spinel tin(IV) nitride in Fd3̄m, cubic by SOGGA => mean electron mass 0.10 m_e